## pristine (010) facet of Pnma NiSi (smallest lattice constant b), Ni atom (bonded to 8 C) of intact adsorbed NiCp2, surface coverage 0.89 nm⁻²
r2SCAN ΔSCF on r2SCAN+rVV10 geometries results
remark: not checked against measurements; the thin slab distorts; the surface is metastable, as it has a lower form; partly dissociated, with a bond stretched by over 18%; less sure for a transition metal in a compound
initial-state Ni 2p3/2 CLS vs Ni bonded to 4 C in Ni(CO)₄(g), after adding Φ of the adsorbate-free surface: -1.81 eV